[DFT-r2SCAN] amorphous oxide of In and Ga in the atomic ratio 1:2, Ga atom (bonded to 4 O; 3.34 Å from the defect) at an O vacancy with two H 3.5 and 4.1 Å away (charge 0; as two H on metals; the missing O was bonded to 1 In and 2 Ga; the metals nearest to the vacant site are Ga at 2.0 Å, In at 2.0 Å, Ga at 2.3 Å, In at 3.0 Å and In at 3.5 Å) (remark: not checked against measurements; a learned potential made the glass; with the core hole its sign may differ): Ga 1s binding energy shift without final-state effects, relative to the Ga average in the defect-free film = 0.60 eV, Ga 1s binding energy shift without final-state effects, relative to the same atom in the absence of the defect = 0.34 eV
[DFT-r2SCAN] amorphous oxide of Ga and Zn in the atomic ratio 5:1, Ga atom (neighbours O at 1.85, 1.85, 1.86 and 1.92 Å; nearest metal Ga at 2.81 Å; 1.89 Å from the defect) at an O vacancy (charge +2; the missing O was bonded to 3 Ga; nearest metals Ga at 1.9 Å, Ga at 2.6 Å, Ga at 2.8 Å, Ga at 3.0 Å and Ga at 3.0 Å) (remark: not checked against measurements; a learned potential made the glass; includes a lasting rearrangement of the glass; without the cell's charged background, about 0.2 eV higher per unit of positive charge; with the core hole its sign may differ): Ga 1s binding energy shift without final-state effects, relative to the Ga average in the defect-free film = 0.37 eV, Ga 1s binding energy shift without final-state effects, relative to the same atom in the absence of the defect = 0.65 eV
[DFT-r2SCAN] non-crystalline Ga2O3, Ga atom (bonded to 4 O; 3.57 Å from the defect) at interstitial H (charge -1; as a hydroxyl; nearest metals Ga at 2.4 Å, Ga at 2.5 Å, Ga at 2.7 Å, Ga at 3.3 Å and Ga at 3.3 Å) (remark: not checked against measurements; a learned potential made the glass; metals trap two of the electrons; includes a lasting rearrangement of the glass; without the cell's charged background, about 0.2 eV higher per unit of positive charge; with the core hole its sign may differ): Ga 1s binding energy shift without final-state effects, relative to the Ga average in the defect-free film = -0.08 eV, Ga 1s binding energy shift without final-state effects, relative to the same atom in the absence of the defect = -0.09 eV
[DFT-r2SCAN] amorphous oxide of In and Ga in the atomic ratio 1:5, Ga atom (bonded to 4 O; 3.48 Å from the defect) at an O vacancy (charge +2; the missing O was bonded to 3 Ga; nearest metals Ga at 1.8 Å, Ga at 2.0 Å, Ga at 2.3 Å, Ga at 2.5 Å and Ga at 3.2 Å) (remark: not checked against measurements; a learned potential made the glass; includes a lasting rearrangement of the glass; without the cell's charged background, about 0.2 eV higher per unit of positive charge; with the core hole its sign may differ): Ga 1s binding energy shift without final-state effects, relative to the Ga average in the defect-free film = 0.06 eV, Ga 1s binding energy shift without final-state effects, relative to the same atom in the absence of the defect = 0.13 eV
[DFT-r2SCAN] In-Ga-Zn oxide (amorphous, 1:4:1 metal atomic ratio), Ga atom (neighbours O at 1.89, 1.93, 1.95, 2.01 and 2.28 Å; H at 1.77 Å; nearest metal Ga at 2.97 Å; 1.77 Å from the defect) at interstitial H (charge -1; as H on metal; nearest metals Ga at 1.8 Å, In at 1.9 Å, Ga at 2.2 Å, Ga at 3.2 Å and Ga at 3.3 Å) (remark: not checked against measurements; a learned potential made the glass; usually not the lowest form at this charge; includes a lasting rearrangement of the glass; without the cell's charged background, about 0.2 eV higher per unit of positive charge; with the core hole its sign may differ): Ga 1s binding energy shift without final-state effects, relative to the Ga average in the defect-free film = -0.10 eV, Ga 1s binding energy shift without final-state effects, relative to the same atom in the absence of the defect = 0.00 eV
[DFT-r2SCAN] amorphous oxide of Ga and Zn in the atomic ratio 2:1, Ga atom (bonded to 4 O; 4.00 Å from the defect) at interstitial H (charge +1; as a hydroxyl; nearest metals Ga at 2.3 Å, Zn at 2.5 Å, Zn at 2.5 Å, Ga at 2.9 Å and Ga at 3.1 Å) (remark: not checked against measurements; a learned potential made the glass; without the cell's charged background, about 0.2 eV higher per unit of positive charge; with the core hole its sign may differ): Ga 1s binding energy shift without final-state effects, relative to the Ga average in the defect-free film = 0.16 eV, Ga 1s binding energy shift without final-state effects, relative to the same atom in the absence of the defect = 0.08 eV
[DFT-r2SCAN] In-Ga-Zn oxide (amorphous, 2:3:1 metal atomic ratio), Ga atom (bonded to 4 O; 3.52 Å from the defect) at an O vacancy holding two H (charge 0; as two H on metals; the missing O was bonded to 2 In and 1 Ga; nearest metals Ga at 1.8 Å, In at 2.1 Å, In at 2.5 Å, Ga at 3.0 Å and Zn at 3.0 Å) (remark: not checked against measurements; a learned potential made the glass; with the core hole its sign may differ): Ga 1s binding energy shift without final-state effects, relative to the Ga average in the defect-free film = -0.07 eV, Ga 1s binding energy shift without final-state effects, relative to the same atom in the absence of the defect = 0.22 eV